Formula  Case  Functional  Remark  Result
oxygen vacancy in 2:1:1 amorphous In-Ga-Zn oxide (In:Ga:Zn cation ratio)  simulation cell of 171 atoms, sample ID 8, Fermi level at the conduction band bottom, energies vs. ½O2  DFT (r2SCAN)  a learned potential made the glass; not checked against measurements  formation energy at the most stable site (charge +2) 1.54 eV; formation energy at the most stable site (charge 0) 2.61 eV
hydrogen interstitial defect in a-In-Ga-O, In/Ga = 3/1  simulation cell of 180 atoms, sample ID 7, Fermi level at the conduction band bottom, energies vs. ½H2  DFT (r2SCAN)  a learned potential made the glass; not checked against measurements  formation energy at the most stable site (charge +1) -1.39 eV; formation energy at the most stable site (charge -1, counting only the hydride at -1) 1.17 eV
an O vacancy in amorphous In-Ga-Zn oxide (In:Ga:Zn = 3:1:1)  168-atom sample no. 2, Fermi level at the conduction band minimum, against ½O2  HSE06 (relaxed in HSE06)  a learned potential made the glass; not checked against measurements  formation energy at the most stable site (charge +2) 0.98 eV; formation energy at the most stable site (charge 0) 2.59 eV
V_O defect in amorphous In-Zn oxide, In/Zn = 2/1  simulation cell of 168 atoms, sample ID 3, Fermi level at the conduction band bottom, energies vs. ½O2  HISS  a learned potential made the glass; not checked against measurements  formation energy at the most stable site (charge 0) 2.67 eV
an O vacancy in amorphous InGaZnO4 (cooled at 3 K/ps)  168-atom sample no. 1, Fermi level at the conduction band minimum, against ½O2  HSE06 (relaxed in HSE06)  a learned potential made the glass; not checked against measurements  formation energy at the most stable site (charge 0) 2.67 eV
interstitial H in amorphous In-Ga-Zn oxide (In:Ga:Zn = 10:1:1)  177-atom sample no. 5, Fermi level at the conduction band minimum, against ½H2  HSE06 (relaxed in HSE06)  a learned potential made the glass; not checked against measurements; includes a lasting rearrangement of the glass  formation energy at the most stable site (charge -1, as a hydroxyl beside two trapped electrons) 0.26 eV
interstitial H in amorphous In-Ga-Zn-O with an In:Ga:Zn atomic ratio of 1:4:1  mean over samples, EF = E_CBM, vs. ½H2  DFT (r2SCAN)  a learned potential made the glass; not checked against measurements  formation energy at the most stable site (charge +1) -0.87 eV; formation energy at the most stable site (charge -1, counting only the hydride at -1) 0.47 eV
interstitial H in amorphous In-Ga-Zn-O with an In:Ga:Zn atomic ratio of 1:1:2  simulation cell of 162 atoms, sample ID 8, Fermi level at the conduction band bottom, energies vs. ½H2  hybrid DFT (HSE06)  a learned potential made the glass; not checked against measurements; includes a lasting rearrangement of the glass  formation energy at the most stable site (charge -1, as a hydroxyl beside two trapped electrons) -0.21 eV
an O vacancy in amorphous Ga-Zn oxide (Ga:Zn = 1:2)  156-atom sample no. 1, Fermi level at the conduction band minimum, against ½O2  HSE06 (relaxed in HSE06)  a learned potential made the glass; not checked against measurements  formation energy at the most stable site (charge +2) 2.99 eV; formation energy at the most stable site (charge 0) 2.73 eV
interstitial H in amorphous In-Ga-Zn oxide (In:Ga:Zn = 4:1:1)  mean over samples, Fermi level at the conduction band minimum, against ½H2  DFT (r2SCAN)  a learned potential made the glass; not checked against measurements  formation energy at the most stable site (charge +1) -1.55 eV; formation energy at the most stable site (charge -1, counting only the hydride at -1) 0.92 eV
V_O defect in amorphous Ga-Zn oxide, Ga/Zn = 1/5  simulation cell of 150 atoms, sample ID 4, Fermi level at the conduction band bottom, energies vs. ½O2  HSE06 (relaxed in HSE06)  a learned potential made the glass; not checked against measurements  formation energy at the most stable site (charge +2) 3.16 eV; formation energy at the most stable site (charge 0) 2.88 eV
interstitial H in amorphous In-Ga-Zn oxide (In:Ga:Zn = 1:1:4)  156-atom sample no. 6, Fermi level at the conduction band minimum, against ½H2  HISS  a learned potential made the glass; not checked against measurements  formation energy at the most stable site (charge +1) -0.83 eV; formation energy at the most stable site (charge -1, counting only the hydride at -1) 0.29 eV; formation energy at the most stable site (charge -1, as a hydroxyl beside two trapped electrons) 0.41 eV